r2SCAN+rVV10 predicts that N on Se's site in wurtzite CdSe (space group P63mc) has a nearest-neighbour distance dNN of N (neighbour: Cd), charge 0 of 2.29 Å and an off-centre displacement of the N atom at charge 0 of 0.04 Å.